DFT results

We ran DFT-PBEsol on Si6CSn2Ge3 in No. 5 (+1.6% biaxial strain in (001), no Poisson relaxation) (remark: without LO-TO splitting) and found that its highest phonon wavenumber at q = 0 (without LO–TO splitting) is 621 cm⁻¹.

When La2Fe2Al2C in C2/m (+1.6% biaxial strain in the (001) plane, other dimensions held) is calculated with DFT-PBEsol (remark: without LO-TO splitting), the highest phonon wavenumber at q = 0 (without LO–TO splitting) is 842 cm⁻¹.